Calculated properties

SnSi$_2$Ge$_3$ (Cc) / PET-OMAD-S (machine-learned potential) / Voigt–Reuss–Hill shear modulus: 34.80 GPa / E$_{Hill}$: 88.78 GPa / highest Γ-point phonon frequency of the simulation cell: 387.2 1/cm / ΔE relative to the Imm2 configuration: -2.353 meV atom⁻¹